## CH$_{3}$OH adsorbed on a (0001) ruthenium surface already carrying 1.3 ethylcyclopentadienyl ligands per square nanometer, supercell area of 1.59 nm²
rev-vdW-DF2 results
shortest adsorbate-to-substrate O–Ru bond distance: 2.28 angstrom
C-H bond length of the adsorbed species: 1.10 angstrom
C-O bond length of the adsorbed species: 1.45 angstrom
O-H bond length of the adsorbed species: 0.98 angstrom